DFT results

Ba3Au2 (space group R-3m, #166) | r²SCAN+rVV10 | Ba 5d partial density of states at the Fermi level per eV per Ba atom 0.41 | Au 5d partial density of states at the Fermi level per eV per Au atom 0.012
La4Sn2O (space group P21/m) | DFT (r2SCAN) | La 5d partial density of states at the Fermi level per eV per La atom 0.50 | La 4f partial density of states at the Fermi level per eV per La atom 0.055 | Sn 5s partial density of states at the Fermi level per eV per Sn atom 0.007 | Sn 5p partial density of states at the Fermi level per eV per Sn atom 0.10 | O 2p partial density of states at the Fermi level per eV per O atom 0.029
ScNi4Sn6 (space group I-42m) | DFT (r2SCAN) | Sc 3d partial density of states at the Fermi level per eV per Sc atom 0.94 | Ni 3d partial density of states at the Fermi level per eV per Ni atom 0.46 | Sn 5s partial density of states at the Fermi level per eV per Sn atom 0.10 | Sn 5p partial density of states at the Fermi level per eV per Sn atom 0.29
MgFeRuP2 (space group I-4m2, #119) | DFT (r2SCAN) | Fe 3d partial density of states at the Fermi level per eV per Fe atom 1.08 | Ru 4d partial density of states at the Fermi level per eV per Ru atom 0.54 | P 3p partial density of states at the Fermi level per eV per P atom 0.14
Sc6MnP2 (space group P-62m, #189) | DFT (r2SCAN) | Sc 3d partial density of states at the Fermi level per eV per Sc atom 0.55 | Mn 3d partial density of states at the Fermi level per eV per Mn atom 0.30 | P 3p partial density of states at the Fermi level per eV per P atom 0.044
Ag3Zn3Al2 (space group C2/m) | DFT (r2SCAN) | Ag 4d partial density of states at the Fermi level per eV per Ag atom 0.043 | Zn 3d partial density of states at the Fermi level per eV per Zn atom 0.006 | Al 3p partial density of states at the Fermi level per eV per Al atom 0.25
PtAlSn (space group F-43m, #216) | DFT (r2SCAN) | Pt 5d partial density of states at the Fermi level per eV per Pt atom 0.14 | Al 3p partial density of states at the Fermi level per eV per Al atom 0.27 | Sn 5s partial density of states at the Fermi level per eV per Sn atom 0.051 | Sn 5p partial density of states at the Fermi level per eV per Sn atom 0.40
NbMnP (space group Pnma, #62) | DFT (r2SCAN) | Nb 4d partial density of states at the Fermi level per eV per Nb atom 0.67 | Mn 3d partial density of states at the Fermi level per eV per Mn atom 0.67 | P 3p partial density of states at the Fermi level per eV per P atom 0.085
La5P4O (space group I4, #79) | r²SCAN+rVV10 | La 5d partial density of states at the Fermi level per eV per La atom 0.35 | La 4f partial density of states at the Fermi level per eV per La atom 0.044 | P 3p partial density of states at the Fermi level per eV per P atom 0.063 | O 2p partial density of states at the Fermi level per eV per O atom 0.030
Mg4Pt7Ga6 (space group Im-3m, #229) | DFT (r2SCAN) | Pt 5d partial density of states at the Fermi level per eV per Pt atom 0.17 | Ga 4s partial density of states at the Fermi level per eV per Ga atom 0.070 | Ga 4p partial density of states at the Fermi level per eV per Ga atom 0.44
Ba8Pd3Au2 (space group Cmmm, #65) | DFT (r2SCAN) | Ba 5d partial density of states at the Fermi level per eV per Ba atom 0.72 | Pd 4d partial density of states at the Fermi level per eV per Pd atom 0.090 | Au 5d partial density of states at the Fermi level per eV per Au atom 0.039
Ni4AlGe3 (space group Cm) | DFT (r2SCAN) | Ni 3d partial density of states at the Fermi level per eV per Ni atom 0.55 | Al 3p partial density of states at the Fermi level per eV per Al atom 0.19 | Ge 4s partial density of states at the Fermi level per eV per Ge atom 0.046 | Ge 4p partial density of states at the Fermi level per eV per Ge atom 0.31
TaV2Ir (space group P42/mmc) | DFT (r2SCAN) | Ta 5d partial density of states at the Fermi level per eV per Ta atom 0.34 | V 3d partial density of states at the Fermi level per eV per V atom 0.64 | Ir 5d partial density of states at the Fermi level per eV per Ir atom 0.23
Y5Co (space group C2/m, #12) | DFT (r2SCAN) | Y 4d partial density of states at the Fermi level per eV per Y atom 0.65 | Co 3d partial density of states at the Fermi level per eV per Co atom 0.24
Hf4PdN2 (space group Cmcm, #63) | DFT (r2SCAN) | Hf 5d partial density of states at the Fermi level per eV per Hf atom 0.60 | Pd 4d partial density of states at the Fermi level per eV per Pd atom 0.32 | N 2p partial density of states at the Fermi level per eV per N atom 0.093
Sc8Ag2Al (space group C2/m, #12) | DFT (r2SCAN) | Sc 3d partial density of states at the Fermi level per eV per Sc atom 1.33 | Ag 4d partial density of states at the Fermi level per eV per Ag atom 0.11 | Al 3p partial density of states at the Fermi level per eV per Al atom 0.45